{"formula": "alpha-Ti3SiC2", "xc": "r²SCAN", "remark": "not checked against measurements", "aa component of the squared intraband plasma frequency, (ħω_p,aa)² [eV²]": 19.0, "square of the intraband plasma energy along the c axis [eV²]": 16.8}
{"formula": "LiRuIn2", "sg": "Fm-3m", "xc": "GGA-PBEsol", "remark": "not checked against measurements", "Drude plasma frequency squared, (ħω_p,D)² [eV²]": 36.2}